Calculated properties

Task: estimate the DFT-r2SCAN result for SrRuIr$_2$B$_2$ [Cmmm].
Answer: energy of formation -0.5 eV per atom

Task: estimate the VASP (PBEsol with hybrid band edges) result for Na-doped SnO (10^16.3 cm⁻³) grown at 400 °C with an anion share of 1.
Answer: log10 of the holes per cm³ 16.45 and supersaturation -0.270 eV

Task: estimate the DFT-HSE06 result for cubic CsHgCl3 [Pm-3m].
Answer: calculated least direct gap 2.01 eV

Q: What does DFT-r2SCAN give for ThGe(PO$_4$)$_2$ [Pc] (ISPIN = 1)?
A: The volume is 13 Å³ per atom.